Simulation summary

- La3V6Ge5 (P2/m): DFT (r2SCAN) largest atomic magnetic moment 1.21 Bohr magnetons, volume magnetization μ$_{0M}$ 0.00 T, magnitude of the spin polarisation of the Fermi-level density of states 0.00 %, lowest energy among non-FM spin configurations, referenced to FM -32.8 meV per magnetic atom
- VCo$_{12}$Ni$_{10}$B$_{6}$ (Fm$\bar{3}$m): DFT (r2SCAN) (remark: the magnetic order is undecided) largest atomic magnetic moment 1.49 Bohr magnetons, volume magnetization μ$_{0M}$ 0.74 T, magnitude of the spin polarisation of the Fermi-level density of states 63 %
- Co5Al2Te3 (P3m1): r²SCAN+rVV10 (remark: the magnetic order is undecided) largest atomic magnetic moment 1.98 Bohr magnetons, volume magnetization μ$_{0M}$ 0.37 T, magnitude of the spin polarisation of the Fermi-level density of states 49 %, lowest energy among non-FM spin configurations, referenced to FM 0.0 meV per magnetic atom
- rutile MnF$_{2}$: DFT (r2SCAN) largest atomic magnetic moment 4.22 Bohr magnetons, volume magnetization μ$_{0M}$ 0.00 T, lowest energy among non-FM spin configurations, referenced to FM -32 meV per magnetic atom; vs expt.: ordered moment 5 μB (rutile, for Mn)